First-principles data

Within r2SCAN, Ni8Ge3Si5 (space group Pm) (-2.25% biaxial strain in the (001) plane) is found to have an average DOS within approximately ±0.4 eV of the Fermi level of 0.297 states/eV per atom and an average in-plane stress (tensile positive) of -6.920 GPa.

orthorhombic VNbO5 (space group Pnma) (+1.2% biaxial strain in the (001) plane) was studied in PBEsol, where its lattice parameter a equals 12.04 Å, its b-axis lattice constant equals 5.619 Å, its c lattice constant equals 6.877 Å, its mass density equals 3.196 g/cm^3, its average nearest-neighbor distance equals 1.765 Å and its shortest V nearest-neighbour distance equals 1.693 Å.

CSi7 (space group Pm) was studied in r²SCAN+SOC, where its average DOS within approximately ±0.2 eV of the Fermi level equals 0.052 states/eV per atom.

TiO2 (space group P3221) was studied in GFN1-xTB (tight binding), where its theoretical energy gap equals 3.13 eV. Experimentally, TiO2 (phase not stated) has a band gap of 3.3 eV.

Within PBE+U, CsNa2FeO3 (space group Pmmn) is found to have a magnetic moment per atom of 0.00 Bohr magnetons per atom.

A two-dimensional structure of SnZrSe2Te2 was studied in PBEsol (remark: doubtful), where its electron work function equals 5.13 eV.

Within PBE+U, hexagonal ReMo3Eu2 (space group P63/mmc) is found to have a formation energy from the elements of 0.59 eV atom⁻¹.

Within rev-vdW-DF2, TiMo2AlCo8 (space group P3m1) is found to have an average DOS within approximately ±0.4 eV of the Fermi level of 1.441 states/eV per atom, a spin polarisation in the vicinity of the Fermi level of -4.06 % and a highest spin moment of any atom of 0.747 Bohr magnetons.

trigonal ReZrS3Te (space group P3m1) was studied in r2SCAN, where its average DOS within approximately ±0.2 eV of the Fermi level equals 0.798 states/eV per atom.

monoclinic NbAlO4 (space group P21/c) (at 6 GPa) was studied in r2SCAN (remark: doubtful), where its effective mass of electrons equals 1.10 m₀.

monoclinic PtHfCa2O6 (space group C2/m) was studied in PBEsol, where its hole eff. mass (directional harmonic avg.) equals 2.715 m₀.

Within MACE-MPA-0 (machine-learned potential), tetragonal Ga5CoLu (space group P4/mmm) is found to have an atomic volume of 16.9 Å^3/atom.